First-principles data

orthorhombic WTiSi₂ (Pmc2₁), +2% uniaxial strain along [001] by GGA-PBEsol => electronic density of states near the Fermi level (within about 0.2 eV) 0.728 states/eV per atom, E_strain 2.832 meV per atom, uniaxial stress σ (positive in tension) 3.172 GPa
tetragonal ordered LaScGe₀.₅Si₀.₅ (I4mm) by r²SCAN => electronic density of states near the Fermi level (within about 0.2 eV) 1.122 states/eV per atom